Computed values

At the ωB97X-D3(BJ) level, the product complex of the gas-phase ligand exchange Rh(C2H4)2(acac) + BH3 → RhH(C2H4)2 + BH2OC(CH3)(CHC(CH3)(O)) (singlet; acac: acetylacetonate) shows an interatomic distance R(Rh-O) for the bond cleaved during the reaction of 3.46 Å, a Mayer bond order of the Rh–O bond broken in the reaction of 0.00, an interatomic distance R(B-H) for the bond cleaved during the reaction of 2.77 Å, a Mayer bond order of the B–H bond broken in the reaction of 0.00, a Rh-H internuclear distance for the bond formed in going from reactants to products of 1.49 Å and a Mayer bond order of the new Rh–H bond made by the reaction of 0.95.
At the PBE0-D3(BJ) level, gaseous Rh(acac)(chd) (acac: acetylacetonato, chd: 1,3-cyclohexadiene) shows a coordination bond length Rh-O, central atom to ligand of 2.037 Å, a shortest center-to-ligand Rh-C distance of 2.062 Å, a longest rhodium-carbon distance from centre to ligand of 2.113 Å, a partial charge on the central Rh from IAO population analysis of 0.65 e and a q(Rh) of the central atom from Bader analysis of 0.69 e.
According to ωB97X-D3(BJ), the transition state of the gas-phase silylation Rh(C2H4)2(acac) + SiH4 → Rh(C2H4)2(SiH3) + Hacac (singlet path, step 1 of 2; Hacac: acetylacetone (enol), acac: acetylacetonate) has an interatomic distance R(Rh-O) for the bond cleaved during the reaction of 2.03 Å, a Mayer bond order of the Rh–O bond broken in the reaction of 0.77, an interatomic distance R(H-Si) for the bond cleaved during the reaction of 1.60 Å, a Mayer bond order of the H–Si bond broken in the reaction of 0.60, a Rh-Si internuclear distance for the bond formed in going from reactants to products of 2.52 Å and a Mayer bond order of the new Rh–Si bond made by the reaction of 0.51.
According to ωB97X-D3(BJ), gaseous Rh(O2CH)2 (name: bis(formato)rhodium) has a Rh–O distance (center to ligand) of 2.078 Å, an O-Rh-O bond angle (min.) of 63 degrees and a largest ∠O–Rh–O of 180 degrees.
At the ωB97X-D3(BJ) level, the gas-phase ligand exchange Rh(acac)(cod) + SiH2Cl2 → Rh(cod)Cl + SiH2ClOC(CH3)(CHC(CH3)(O)) (acac: acetylacetonate, cod: 1,5-cyclooctadiene) shows a R_Rh–O (reacting bond in reactant 1) of 2.05 Å, a Mayer bond order in reactant 1 of the Rh–O bond involved in the reaction of 0.70, a net charge on the Rh atom in reactant 1 by Hirshfeld partitioning of 0.34 e, a r(Si-Cl) for the reacting bond of reactant 2 of 2.04 Å, a Mayer bond order (MBO) of the reactive Si–Cl bond in the second reactant of 1.18 and a charge on the silicon centre in the second reactant by Hirshfeld partitioning of 0.35 e.